At the GGA-PBE level, YNbB4 (Cmmm) shows a theoretical density of 5.65 g/cm³, a crystal binding energy relative to isolated atoms of 6.65 eV per atom and a DOS(EF) of 0.15 per eV per atom.
At the r²SCAN level, trigonal LiOs2 (P-3m1) shows a largest local moment of 0.31 μB, a saturation magnetisation μ_0M_s of 0.00 T, an unsigned degree of spin polarisation at EF of 0.0 % and an energy of the lowest non-ferromagnetic order relative to the ferromagnetic state of -3.2 meV per magnetic atom.
According to GGA-PBE, orthorhombic Lu2AlO4Br (Cmcm) has a volume of 14.4 Å3/atom.
According to r²SCAN, cubic Na2LiCuF6 (Fm-3m) has a magnetization M of 0.00 Bohr magnetons per atom.
According to r2SCAN+U, orthorhombic SrFeO2Cl (Cmcm) has a largest local moment of 3.83 μB, a saturation magnetisation μ_0M_s of 0.00 T and an energy of the lowest non-ferromagnetic order relative to the ferromagnetic state of -194.4 meV per magnetic atom.
At the r2SCAN+rVV10 level, triclinic NaMoO2 (P-1) shows a calculated bandgap of 1.26 eV.
At the r²SCAN level, monoclinic Rb2Hg2MnS4 (C2/c) shows a heat of formation of -0.90 eV per atom.
According to r2SCAN with spin-orbit coupling, trigonal Ti3PdPt2Sn3 (P3m1) has a spin splitting at the top of the valence band with the r2SCAN meta-GGA of 0.000 meV, a CB-edge spin splitting Δc from r2SCAN of 20 meV, a Rashba coupling strength αR at the bottom of the conduction band in r2SCAN of 0.22 eV Å, a r²SCAN single-axis weight of the spin polarisation at the bottom of the conduction band of 51 % and an overall weight of one spin axis in the CB-edge spin texture with the r2SCAN meta-GGA of 33 %.
At the r2SCAN+U level, orthorhombic Cs3CoFeO5 (Ama2) shows a theoretical density of 4.52 g/cm³ and an E_compound − E_competing phases of 56 meV atom⁻¹.
According to r²SCAN, ThGaAl (P-6m2) has an elastic shear modulus of 69 GPa and a Young's modulus E of 168 GPa.
According to r2SCAN+U, orthorhombic Li11Co6O18 (Fdd2) has a theoretical density of 4.18 g/cm³, an E_compound − E_competing phases of 44 meV atom⁻¹ and a DOS(EF) of 0.16 per eV per atom.
At the GGA-PBE level, tetragonal MnCoAl2 (I4/mmm) shows a heat of formation of -0.34 eV per atom.